According to HSE06, ordered AlP0.5As0.5 [R3m, No. 160] has a theoretical band gap of 2.0 eV.